We ran GGA-PBEsol on a lone Ru adatom on the Co-alloyed Cu(111) surface, with Co in 25% of top-layer sites (remark: not checked against measurements; a lower site may have been missed; the added element's arrangement is assumed) and found that its energy barrier for the exchange mechanism with a surface atom is 1.226 eV.